oxygen interstitial in a-InGaZnO4, at a site where it rests at charge 0 as a peroxide ion, with O bonded to In at 2.24 Å, In at 2.25 Å, In at 2.30 Å, and O bonded to Ga at 2.09 Å, Ga at 2.32 Å | HISS (remark: a learned potential made the glass; not checked against measurements, and a related check on crystals missed; a single hole may be bound too weakly; one site in one model) | effective correlation energy U: 0.07 eV
Si-site C near the boundary between SiO2 and polar-face 4H-SiC, 0.8 Å into the 4H-SiC from interface 1, the Si face, (0001), of 4H-SiC against SiO2, at a site bonded to 3 C + 1 O | TASK (remark: one site in one model; includes a wider rearrangement of the stack; its depth differs with its charge; the same calculation in HSE06 missed its lab check) | effective correlation energy U (charge +1): -0.28 eV | effective correlation energy U (charge 0): 2.39 eV